compound & space group & functional & average interband contribution to Im(ε) in the 800–2500 nm range \\
\hline
Y6C2OSe3 & C2/m & DFT-r2SCAN & 4.0 \\
Pt6B & Fddd & DFT-r2SCAN & 44 \\
In3Pd12Sb & P4/mmm & DFT-r2SCAN & 39 \\
Pd6La2B & R-3m & DFT-r2SCAN & 29 \\
Ti4C2SeS & P-6m2 & DFT-r2SCAN & 36 \\
Ti2Ni4GaAl & P-3m1 & DFT-r2SCAN & 21 \\
ordered SrMg0.5Zn1.5Ge2 & P-4m2 & DFT-r2SCAN & 11 \\
BiBa2Sb2 & Immm & r2SCAN+rVV10 & 10 \\